HISS gives the neutral point defect Vac$_{Pd}$ in tetragonal Pd$_2$Ta$_3$ in I4/mmm (periodic cell with 25 atoms) a density of states within about 0.4 eV of the Fermi level of 0.568 states/eV per atom.
In the lab, ScCuSe2 (trigonal, P-3) shows a density of 5.39 g/cm³ (X-ray). HSE gives ScCuSe2 in P3m1 a lattice constant a of 3.919 Å, a lattice constant c of 6.387 Å, a density of 5.208 g/cm³, a mean distance to the nearest neighbour of 2.482 Å and a shortest distance between two atoms of 2.401 Å.
GGA-PBEsol predicts that H2MnPCO6 in C2/m has a largest spin moment on one atom of 4.312 μB.
GGA-PBEsol gives the neutral point defect Si$_{Hf}$ in orthorhombic CoHfSi in Pnma (periodic cell with 24 atoms) a density of states within about 0.4 eV of the Fermi level of 0.677 states/eV per atom.
GGA-PBEsol predicts that the tetragonal Co$_4$Ir(110) surface in I4/m (7.9 Å thin film) has a work function of 4.32 eV.
r2SCAN0 gives monoclinic ZnSn$_3$Cd$_2$O$_6$ in Cm (remark: doubtful) a calculated widest gap near the Fermi level of 1.368 eV.
DFT-LDA predicts that the monoclinic Ga$_2$Cu$_4$Au$_5$(100) surface in C2/m (12.8 Å thin film) has a density of states within about 0.2 eV of the Fermi level of 0.305 states/eV per atom.
GGA-PBEsol gives the point defect Ta$_{V}$ (site 3 of 4) in trigonal Nb$_2$V$_2$C$_3$Si in P3m1 (with 8.33% tantalum) a density of states within about 0.4 eV of the Fermi level of 0.536 states/eV per atom.
HSE gives orthorhombic WRuO$_5$ in Amm2 ((100) biaxial strain ε$_∥$ = -0.75%, ordered-cell indexing) a density of states within about 0.4 eV of the Fermi level of 0.141 states/eV per atom.
r²SCAN gives the orthorhombic Ga$_6$Co$_5$Fe(001) surface in Immm (6.0 Å thin film) (remark: doubtful) a spin polarisation near the Fermi level of -30.59 %.
r²SCAN gives Ga substituting for Mo in scheelite-type SrMoO4 in I41/a (1 in 4) a substitution energy of 8.44 eV.
MACE-MPA-0 (machine-learned potential) predicts that tetragonal Mo$_4$W$_5$Cr$_3$V$_2$Ta$_2$ in I$\bar{4}$2m has a bulk modulus of 309 GPa.
r2SCAN+D4 predicts that the point defect Te$_{As}$ in monoclinic Ga$_6$P$_4$AsSb in Pm (1 out of 4) (remark: doubtful) has a substitution energy of 1.35 eV.
PET-OMAD-S (machine-learned potential) predicts that the neutral point defect Vac$_{P}$ in tetragonal MgCaP in I4/mmm (30-site supercell, all Δμ = 0 relative to the elemental phases) has a formation energy of 3.27 eV.
HSE predicts that the tetragonal Ag$_2$V$_3$(110) surface in I4/mmm (4.2 Å thin film) has a work function of 4.22 eV.
WC gives the tetragonal Al$_4$Co$_3$Mn(110) surface in P4/mmm (6.0 Å thin film) a work function of 4.69 eV.
vdW-DF predicts that Co incorporated on the Rh sublattice (Co_Rh) in orthorhombic CaYRh4Ge4 in Cmmm (on 1 of 12 sublattice sites) has a density of states within about 0.4 eV of the Fermi level of 0.483 states/eV per atom.
Stillinger-Weber (force field) gives monoclinic Hg$_4$CdZn$_2$STe$_6$ in Cm a shear modulus (Hill average) of 17.27 GPa, a Young's modulus (Hill average) of 46.34 GPa, a highest zone-centre vibration of the computed cell of 379.6 cm⁻¹, an energy of mixing from Cd3Hg4STe6 and Zn3Hg4STe6 in the Cm structure of 6.342 meV/atom, a Poisson's ratio (Hill average) of 0.342 and a longitudinal speed of sound in a polycrystal of 3.173 km/s.
GGA-PBEsol predicts that monoclinic Al$_2$MgSe$_2$S$_2$ in C2 has a bulk modulus of 41 GPa.
BEEF-vdW predicts that a two-dimensional structure of rhombohedral AsP in R$\bar{3}$m (3 ML) has a density of states within about 0.2 eV of the Fermi level of 0.141 states/eV per atom.
DFT-LDA gives the rhombohedral ZnHgO$_2$(10$\bar{1}$0) surface in R$\bar{3}$m (5.5 Å thin film) a surface energy of 1.05 J/m².
v2-sregTM gives the rhombohedral PdK$_4$As$_2$(0001) surface in R$\bar{3}$m (9.2 Å thin film) a work function of 2.41 eV.
GGA-PBEsol gives the point defect Sn$_{Si}$ in Mn5Si3-type Y$_5$Si$_3$ (1 out of 12) a density of states within about 0.4 eV of the Fermi level of 0.684 states/eV per atom.
r2SCAN+SOC gives the neutral point defect Vac$_{C}$ (site 1 of 4) in triclinic MoSi$_3$C$_4$ in P1 (periodic cell with 32 atoms) (remark: doubtful: the cells may differ in a second way, such as a distortion that only some of them made, so their differences needn't come from the stated change) a density of states within about 0.4 eV of the Fermi level of 0.176 states/eV per atom.
HSE gives the tetragonal InCo$_2$Nb$_2$(101) surface in P4/mbm (7.0 Å thin film) a work function of 3.69 eV.
r²SCAN predicts that the point defect Si$_{Rh}$ in rhodium metal (Rh) (1 out of 27) has a lattice constant a of 3.794 Å, a mean distance from the doped site to its 12 nearest neighbours of 2.645 Å and a change in volume per atom of -0.457 %.
HSE gives the rhombohedral TiLu$_2$MgO$_6$(11$\bar{2}$0) surface in R$\bar{3}$ (10.9 Å thin film) an ionization potential of 7.06 eV.
r2SCAN+D3(BJ)+SOC predicts that the hexagonal RuNbGe(11$\bar{2}$0) surface in P$\bar{6}$m2 (6.4 Å thin film) has a surface energy of 2.75 J/m².
GGA-PBEsol gives the (110) surface of FeCo4Al5 in P4/mmm (4.0 Å film) a density of states within about 0.2 eV of the Fermi level of 1.258 states/eV per atom, a spin polarisation near the Fermi level of -46.19 % and a largest spin moment on one atom of 2.180 μB.
r²SCAN predicts that a (010)-oriented surface of orthorhombic plutonium (Pu) in Fddd (9.7 Å thin film) has a work function of 3.21 eV.
r2SCAN-L predicts that the point defect Sr$_{Ba}$ in rhombohedral Mg$_{17}$Ba$_2$ in R$\bar{3}$m (1 out of 4) (remark: doubtful: it includes the strain energy of another functional's geometry) has a substitution energy of 0.20 eV.
HSE gives the tetragonal Ni$_2$PdCo$_3$(110) surface in P4/mmm (5.3 Å thin film) (remark: doubtful: the cells may be in different spin or electronic states, so their differences needn't come from the stated change) a density of states within about 0.2 eV of the Fermi level of 0.224 states/eV per atom and a largest spin moment on one atom of 2.425 μB.